DFT results

Calculations on Sc₃ZnN (No. 221) with DFT-r2SCAN yield a formation energy of -1.10 eV/atom. With DFT-r2SCAN, we obtain for KAlF4 (P4/mbm) a density of 3.03 g/cm³, an energy above competing phases of -11 meV/atom and a cohesive energy of 4.97 eV/atom. With DFT-r2SCAN, we obtain for Hf₃O₄F₄ (No. 65) a density of 7.53 g/cm³, an energy above competing phases of 24 meV/atom and a cohesive energy of 6.99 eV/atom. Calculations on Y₃SbSe₆ (No. 6) with r2SCAN+D4 yield a formation energy of -1.69 eV/atom. With HSEsol, we obtain for Fr₂NaSbCl₆ (No. 186) a formation energy of -1.63 eV/atom. With r2SCAN+rVV10, we obtain for SrIn₂P₂ (No. 194) a magnetic moment of 0.00 μB/atom. Calculations on CrTiO3 (R32) with r2SCAN+rVV10 yield a largest atomic moment of 2.24 μB, a magnetisation of 0.47 T and a size of the spin polarisation at Fermi level of 100 %. With derived from the filling of voids (a learned potential's choice of filling), we obtain for MgCr2O7 (C2) (element: Li) a capacity on filling it with Li of 108 mAh/g.